Simulation summary

Within PBEsol, Au2 Sc1 Zn1 (space group P4/mmm) is found to have an electron-phonon resistivity at 300 K of 17 micro-ohm cm.

Within PBEsol, Ag5 Sb1 Zr1 (space group P4/mmm) is found to have an electron-phonon resistivity at 300 K of 36 micro-ohm cm.

Within r2SCAN, ZrNi2Sn (space group Fm-3m) is found to have an electron-phonon resistivity at 300 K of 56 micro-ohm cm.

Within r2SCAN, In2 Ni2 Sr1 (space group I4/mmm) is found to have an electron-phonon resistivity at 300 K of 12 micro-ohm cm.

C1 Ge1 Nb1 Ti1 (space group P-6m2) was studied in r2SCAN, where its electron-phonon resistivity at 300 K equals 42 micro-ohm cm.

Within r2SCAN, C1 N2 Nb3 W1 (space group Imm2) is found to have an electron-phonon resistivity at 300 K of 38 micro-ohm cm.

Within PBEsol, Lu1 N4 Zr3 (space group Pm-3m) is found to have an electron-phonon resistivity at 300 K of 12 micro-ohm cm.

Within r2SCAN, Au2 Sn1 Sr1 Zn1 (space group I-4m2) is found to have an electron-phonon resistivity at 300 K of 31 micro-ohm cm.

Within PBEsol, Ga1 Ru1 Sr2 (space group R3m) is found to have an electron-phonon resistivity at 300 K of 31 micro-ohm cm.

Ti4PdAg3 (space group P4/mmm) was studied in r2SCAN, where its electron-phonon resistivity at 300 K equals 41 micro-ohm cm.

Within r2SCAN, Sc2Rh6B (space group Fm-3m) is found to have an electron-phonon resistivity at 300 K of 12 micro-ohm cm.

Hf1 Ru2 Ti1 (space group P4/mmm) (on the lattice of HfRu2In) was studied in r2SCAN, where its electron-phonon resistivity at 300 K equals 8 micro-ohm cm.

Al1 Cu4 Zn1 Zr2 (space group P-3m1) was studied in r2SCAN, where its electron-phonon resistivity at 300 K equals 29 micro-ohm cm.

Within r2SCAN, CaNiGeSi2 (space group I4mm) is found to have an electron-phonon resistivity at 300 K of 23 micro-ohm cm.

Ag1 Hf2 (space group I4/mmm) (on the lattice of Ti2Ag) was studied in PBEsol, where its electron-phonon resistivity at 300 K equals 17 micro-ohm cm.

Within PBEsol, RuIrNiAl3 (space group P3m1) is found to have an electron-phonon resistivity at 300 K of 9 micro-ohm cm.